{"compound": "monoclinic CsYSeS", "space_group": "P21/m", "method": "HSE06", "theoretical Eg (direct) [eV]": 2.81, "theoretical SOC-corrected band gap [eV]": 2.74}